DFT results

InGaZnO4 with an amorphous structure, Zn atom (bonded to 3 O; to 4 O without the defect; 1.73 Å from the defect) at an O vacancy (charge 0; the missing O was bonded to 1 In, 1 Ga and 2 Zn; nearest metals Ga at 1.5 Å, Zn at 1.7 Å, In at 2.3 Å, Zn at 2.6 Å and Zn at 3.3 Å) | DFT-r2SCAN (remark: such values missed their lab check; a learned potential made the glass) | quadrupole coupling C_Q of ⁶⁷Zn: 11.6 MHz | field-gradient asymmetry η: 0.70